Calculated properties

## amorphous InGaZnO4 (cooled at 270 K/ps), O atom (neighbours Ga at 1.82 Å (which has 5 O), Ga at 1.85 Å (4 O), In at 2.30 Å (6 O), In at 2.62 Å (6 O)), defect-free, quenched sample 2, 1 eV broadening, energy scale calibrated to ZnO's measured peak
r²SCAN with half a core hole results
remark: such values missed their lab check; a learned potential made the glass
O K-edge absorption threshold (taken at a cross-section of 0.25 Mb): 532.78 eV
O K-edge XAS intensity-weighted average energy (IWAE, 528–548 eV): 539.00 eV
position of the 1st of 3 absorption peaks at the O K edge: 534.8 eV
energy of the 2nd of 3 maxima in the oxygen K-edge X-ray absorption spectrum: 537.0 eV
energy of the 3rd of 3 absorption maxima at the oxygen K edge: 538.9 eV